Calculated properties

## orthorhombic CrO7SbY2 (Imma, #74)
r²SCAN+U results
valence band effective density of states Nv at 300 K: 3.6e+19 cm^-3
valence-band separation Ev1 − Ev2 within the VBM spin channel: 0.49 eV
ΔE to VB top of opposite spin: 1.44 eV